DFT results

Calculations on (Zn, Ta) co-doped anatase TiO₂ (2 Zn_Ti + 4 Ta_Ti in 12 f.u.) (lowest-energy configuration found, zero stress) with r2SCAN+rVV10 (remark: this method missed its lab check; these methods wrongly put other TiO2 phases below rutile) yield an energy difference ΔE relative to the rutile structure of 39.5 meV per formula unit.
Calculations on TiO₂:S (α-PbO₂ structure, 1 S_O in the 16-f.u. cell) (fully relaxed) with HSE06 on r2SCAN+rVV10 geometries (remark: the same calculation in r2SCAN+rVV10 missed its lab check; the rutile cell can't hold a distortion that may lower it; these methods wrongly put other TiO2 phases below rutile; the α-PbO2-type cell's phonons weren't tested) yield an energy difference ΔE relative to the rutile structure of 8.4 meV per formula unit.